Computed values

| formula | functional | remark | result |
|---|---|---|---|
| interstitial hydrogen in amorphous indium gallium oxide (In:Ga = 1:1) | DD-PBE0 | a learned potential made the glass; the activation energy is too high, to judge by measurements | standard deviation over samples of the long-range migration barrier from the deepest site (charge +1) 0.11 eV |
| a-Ga2O3 with interstitial H | hybrid DFT (HSE06) | a learned potential made the glass; the activation energy is too high, to judge by measurements | standard deviation over samples of the long-range migration barrier from the deepest site (charge +1) 0.14 eV |
| interstitial H in a-InGaZnO4 cooled at a rate of 270 K ps⁻¹ | HSE06 (relaxed in HSE06) | a learned potential made the glass; the activation energy is too high, to judge by measurements | standard deviation over samples of the long-range migration barrier from the deepest site (charge +1) 0.15 eV |
| V_O in a-In-Ga-Zn-O (In:Ga:Zn = 1:1:4) | DFT (r2SCAN) | a learned potential made the glass; not checked against measurements | standard deviation over samples of the long-range migration barrier from the deepest site (charge +2) 0.10 eV |